Computed values

LAK on r²SCAN geometries predicts that an In atom (bonded to 5 O at 2.04 to 2.30 Å) in amorphous InGaZnO4 with a low mass density of 5.53 g cm⁻³ (defect-free, quenched sample 5) (remark: such values missed their lab check, which had only other elements; a learned potential made the glass) has an indium-115 quadrupolar coupling C_Q of 176 MHz.